DFT results

thermal ALD of Rh on Rh(111) from RhH(CO)4, then O2, then CH3OH, doses: 10 Pa for 2 s then 100 Pa for 10 s then 100 Pa for 10 s, with 5 s purges by a mean-field microkinetic model on rev-vdW-DF2 (worse than guessing on published processes) (remark: this model missed its lab check; the model has no sink for the precursor's carbon, so any that stays limits growth; the precursor may go on decomposing, so the real window may end far lower; the film may be impure) -> lower limit of the ALD temperature window (scanned from 50 to 400 °C) 50 °C
thermal ALD of Ru on Ru(0001) from Ru(cymene)(tmm), then N2H4, doses: 10 Pa for 2 s then 100 Pa for 10 s, with 5 s purges, cymene: p-cymene, tmm: trimethylenemethane by a mean-field microkinetic model on optB88-vdW//rev-vdW-DF2 (worse than guessing on published processes) (remark: this model missed its lab check; the model has no sink for the precursor's carbon, so any that stays limits growth) -> lower limit of the ALD temperature window (scanned from 50 to 400 °C) 325 °C